α-gallium mononitride, Ga_i defect, charge +2, spin 1/2, about C3v symmetry, nucleus: N with 4 Ga at 1.95 to 1.97 Å, 2.73 Å from the atom with the most spin, mean of 3 alike / hybrid DFT (HSE06) / smallest-magnitude principal value of the ¹⁴N hyperfine tensor: 30.3 MHz / intermediate-magnitude principal value of the ¹⁴N hyperfine tensor: 30.3 MHz / principal ¹⁴N hyperfine coupling constant of largest magnitude: 41.9 MHz / part of the ¹⁴N hyperfine constant a_iso due to core-electron spin polarization: -3.25 MHz
ZB gallium monoarsenide, Li_i defect, charge +1, atom: Li with 4 As at 2.50 Å and 6 Ga at 2.89 Å, part of the defect / r²SCAN ΔSCF (remark: such values missed their lab check, which had only other elements; one k-point can split like atoms by about 0.3 eV) / Li 1s BE shift referenced to the lithium-on-gallium defect with charge -2: 3.06 eV / Li 1s initial-state CLS vs. Li_Ga (q = -2): 2.94 eV / final-state relaxation contribution to the Li 1s BE shift (reference: Li on the Ga sublattice at charge -2): 0.12 eV
gas-phase reaction WO2 → WO + O / ωB97M-V//PBE0-D3(BJ) (remark: not checked against measurements; unsure, as CCSD(T) disagrees; spin-contaminated; spin-orbit coupling is treated only roughly; a ground state's spin is unsure) / molar reaction enthalpy at 298 K: 632.4 kJ mol⁻¹
Pt3Sb2 [#72], r2SCAN-relaxed structure, c < a < b / hybrid DFT (HSE06) / v_F (Fermi-surface average): 8.55 ×10⁵ m/s
[Ce(HSO4)(H2O)7]²⁺ in aqueous solution, square antiprismatic, doublet, ligand bound by 1 sulfuryl O, protonated at sulfuryl O; ligand, in any protonation state: sulfate / ωB97M-V/SMD//B3LYP-D4 with no outer waters / HOMO eigenvalue: -9.427 eV / LUMO energy level (E_LUMO, potentially a diffuse state): 0.207 eV / solvation free energy (continuum model): -1155.1 kJ mol⁻¹ / electric dipole moment with respect to the center of mass: 28.27 D
Si(100)-(2×1):Cl with one Cl per dimer atom, etch step (*O)(*Si)(*SiCl)SiCl + Cl2(g) → (*O)(*Si)SiCl2 + *SiCl2 (Cl2 breaking the Si-Si dimer bond; O inserted in one of its back bonds), 1.18 nm² supercell / transition-state theory on r²SCAN+rVV10 (remark: this method missed its lab check on barriers; a lower path may exist) / log10 of the forward rate per vacant site (s⁻¹) from the gas at a reactant partial pressure of 1 Torr and 25 °C: -4.4 / log10 of the forward rate per vacant site (s⁻¹) from the gas at a reactant partial pressure of 1 Torr and 250 °C: -1.5 / log10 of the forward rate per vacant site (s⁻¹) from the gas at a reactant partial pressure of 1 Torr and 600 °C: 0.2 / log10 of the rate constant in s⁻¹ for reaction from the adsorbed state at 25 °C: 2.3 / log10 of the rate constant in s⁻¹ for reaction from the adsorbed state at 250 °C: 6.4
a-SiO2 (4.1 OH/nm²), reaction [CHO2]* + HfCl4 → Cl* + [CHO2]HfCl3 at a full inhibitor layer of HCOOH (bound by HCOOH + OH* → CHO2* + H2O; 4.1 per nm²), less one molecule per cell,, 1.45 nm² surface unit cell / rev-vdW-DF2//r²SCAN+rVV10 (remark: not checked against measurements; one patch of a glass that a learned potential made; the slab has a lower form) / reaction energy to the adsorbed products, relative to the separated reactants: -0.76 eV / ΔE_rxn (separated reactants → separated products): 0.18 eV
the gas-phase reaction InMe2(nBu) → InMe2 + nBu / a collision-limit estimate on ωB97M-V//PBE0-D3(BJ) (remark: not checked against measurements) / upper limit of log10 k∞ (k∞ in s⁻¹) at 200 °C: -8.3 / upper limit of log10 k∞ (k∞ in s⁻¹) at 300 °C: -3.4 / upper limit of log10 k∞ (k∞ in s⁻¹) at 400 °C: 0.0
one-electron reduction of [Fe(C2O4)(H2O)4]⁺ to [Fe(C2O4)(H2O)4] in aqueous solution, ligand, in any protonation state: oxalate / ωB97M-V/SMD//B3LYP-D4 with 12 explicit outer waters (remark: the method's mean absolute error on like measurements is 0.19 V) / standard reduction potential on the SHE scale: 0.81 V
wurtzite GaN with 16.7% B on the cation sublattice, (0001) film, biaxial strain ε = +1%, one quasi-random cation arrangement in a Ga40B8N48 cell / r²SCAN+rVV10 / mean q_B(Ga): 1.66 e / mean q_B(B): 2.19 e / mean q_B(N): -1.75 e
amorphous InGaZnO4 generated with a cooling rate of 270 K/ps, Zn atom (bonded to 5 O at 1.94 to 2.31 Å), defect-free, melt-quenched sample 8 / HSE06 on r²SCAN geometries (remark: such values missed their lab check; a learned potential made the glass; the sign means little, as η is near 1) / ⁶⁷Zn quadrupole coupling C_Q (eQV_zz/h): -19.5 MHz
Rh(acac)(cod) + SiH4 → RhH(SiH3)(acac)(cod) (oxidative addition, gas phase), acac: acetylacetonate, cod: 1,5-cyclooctadiene / PW6B95-D3(BJ)//ωB97X-D3(BJ) (remark: the same calculation in ωB97M-V missed its lab check on transition metals' reaction enthalpies; a species has a lower, rearranged form) / ΔH of reaction at 298 K: 18.5 kJ mol⁻¹